Computed values

formula  space group  functional  calculated minimum direct band gap [eV]
SrP  P6̄2m  hybrid DFT (HSE06)  1.84